Simulation summary

When HfTiZr2 in No. 123 is calculated with PET-OMat-S (machine-learned potential), the shear modulus (VRH average) is 27.47 GPa, the polycrystalline Young's modulus (Hill) is 74.15 GPa, the stiffness matrix element C11 is 116.2 GPa, the stiffness matrix element C12 is 62.61 GPa, the stiffness matrix element C13 is 67.83 GPa and the stiffness matrix element C33 is 111.9 GPa.

We ran PBEsol on IrRhCdPb in F-43m and found that its DOS near EF (about ±0.2 eV) is 0.684 states/eV per atom, its average band velocity magnitude at EF is 3.568 10⁵ m/s, its stiffness matrix element C11 is 155.3 GPa, its stiffness matrix element C12 is 171.9 GPa and its stiffness matrix element C44 is 65.04 GPa.